Computed values

At the DFT-LDA level, a free-standing 2D crystal of trigonal bismuth selenobromide (BiSeBr) [P3m1] (2 layers) shows a reciprocal of the direction-averaged inverse hole effective mass of 1.052 m0.

According to r²SCAN, a free-standing 2D crystal of 3R-Lu₂CCl₂ (1 layer) has a reciprocal of the direction-averaged inverse hole effective mass of 0.776 m0.